Task: estimate the PBEsol result for a neutral Cu vacancy defect (Vac_Cu) (site 1 of 3) in PtPd4Cu3 in #51 (supercell size: 32 atoms, reference: pure elements).
Answer: formation energy 1.64 eV